Calculated properties

## AuZnAl$_4$ (space group I4$_1$/amd)
BEEF-vdW results
atomic volume: 18.3 Å3/atom